Compound  Symmetry  Method  Net moment [μB/atom]  observed
RuZn8  I4/mmm  DFT (r2SCAN)  0.0  -
C6H14Cl2MnN2O4  P21  r²SCAN+rVV10  0.0  -
KTcH2F8  P-1  r²SCAN+rVV10  0.2  -
Ba8Fe3N8  C2/m  DFT (r2SCAN)  0.0  -
Cs2CaEuSb2  P-4m2  r²SCAN+rVV10  0.0  -
cubic rubidium nickel fluoride  Pm-3m  r²SCAN+U  0.0  RbNiF3 (6H hexagonal perovskite, P63/mmc): saturation moment per atom = 0.152 μB (4.2 K)
Fe3Rh5  Cmmm  DFT (r2SCAN)  1.7  -
Hf3Zr3MnTe2  P-62m  DFT (r2SCAN)  0.2  -
MoFe6Al5  Cmmm  DFT (r2SCAN)  0.0  -
Zr2FeAg  P4/mmm  DFT (r2SCAN)  0.0  -
Ti2CuAl3  R-3m  DFT (r2SCAN)  0.3  -
SrFeRhSi2  I-4m2  DFT (r2SCAN)  0.0  -
Pu2O3  Ia-3  DFT (r2SCAN)  2.0  -
Sc3MgHf  P21/m  DFT (r2SCAN)  0.0  -
Nb2MoO6  C2/m  r²SCAN+U  0.2  -
CaLa2Cr2Ti2O12  C2  r²SCAN+U  0.0  -
K4PaPu3S8  R-3m  r²SCAN+rVV10  1.1  -
C6H20CuNiO16  P-1  r²SCAN+U+rVV10  0.1  -
Co2NiZn  P4mm  DFT (r2SCAN)  0.0  -
FrFeBr4  P21/c  r²SCAN+U+rVV10  0.0  -
GdZnGa  P63/mmc  DFT (r2SCAN)  2.5  -
Y8CoZn2  C2/m  DFT (r2SCAN)  0.0  -
copper(II) fluoride  Pnma  r²SCAN+U  0.0  -
KSr3(CO3)4  R32  DFT (r2SCAN)  0.1  -